Q: What does PET-OMat-S+D3(BJ) (machine-learned potential) give for AlSI (P21/m)?
A: The average volume per atom is 29.2 Å³ per atom.

Task: estimate the hybrid DFT (HSE06) result for GaLaTeSe (Pm).
Answer: average volume per atom 27.1 Å³ per atom